Calculated properties

HSE run on WTa2N3 [Cm] finished: cell volume per atom = 10 A^3/atom